Simulation summary

| compound | space group | case | functional | remark | result |
|---|---|---|---|---|---|
| Si5Sn | Imm2 | (010) slab, 5.9 Å film with H-terminated surfaces | HSE06 hybrid DFT | - | theoretical smallest direct gap 1.774 eV |
| CHf2N2Zr | C2 | - | r2SCAN meta-GGA | - | density of states within about 0.4 eV of the Fermi level 0.244 states/eV per atom; energy of mixing from ZrHf2N3 and ZrHf2C3 in the Immm structure -61.57 meV/atom |
| MoS3Se3W2 | - | substitutional P impurity at the Se site (site 3 of 3) in a sheet, 16.7% P substitution | GGA-PBE | doubtful | work function 5.50 eV |
| Al8As2P3Sb3 | Pm | - | PET-OMAD-S (machine-learned potential) | - | transverse speed of sound in a polycrystal 3.080 km/s; elastic Debye temperature 353.9 K |
| ZnHgSeTe | R3m | (11-20) surface, 6.4 Å film | r2SCAN meta-GGA | - | surface energy 0.17 J/m² |
| LaPd3Pt2 | P6/mmm | - | PET-OMat-S (machine-learned potential) | - | shear modulus (Hill average) 48.48 GPa; Young's modulus (Hill average) 130.3 GPa; elastic constant C11 188.1 GPa; elastic constant C12 117.0 GPa; elastic constant C13 97.31 GPa; elastic constant C33 261.4 GPa |
| HfTiSi2 | - | (100) film, about 7 Å thick (on the ordered crystal's own axes), with Nb for the outermost Ti | GGA-PBE | - | work function 3.92 eV |
| AlCInO | P3m1 | - | GGA-PBEsol | - | bulk modulus 116 GPa |
| PRu2Sb | Pmn2_1 | (100) slab, thickness t = 6.3 Å | GGA-PBE | - | work function 4.76 eV |
| MoTe8Zr | P422 | - | GGA-PBEsol | - | lowest optical phonon at the zone centre (negative if imaginary) 64.93 cm⁻¹ |
| tetragonal molybdenum dioxide | - | (001) slab, thickness t = 4.8 Å | GGA-PBE | - | surface energy 1.35 J/m² |
| Ag2BiNaTe4 | Fmm2 | - | DFT-LDA | - | volume 34.7 Å³ per atom |